Calculations on an O atom (bonded to 1 Ga and 2 Zn; 2.67 Å from the defect) at an O vacancy holding one H (charge -1; as H on metal; the missing O was bonded to 2 In and 1 Zn; nearest metals Zn at 1.7 Å, In at 1.7 Å, In at 2.3 Å, Zn at 3.2 Å and In at 3.3 Å) in amorphous InGaZnO4 of low density (5.53 g/cm³) with r²SCAN (remark: not checked against measurements; a learned potential made the glass; metals trap two of the electrons, and in HSE06 such forms are almost never as stable as charge +1; without the cell's charged background, about 0.2 eV higher per unit of positive charge; with the core hole its sign may differ) yield a ΔEB(O 1s, initial state) with respect to the pristine-film O average of -0.10 eV and a ΔEB(O 1s, initial state) with respect to the same site in the defect-free cell of -0.15 eV.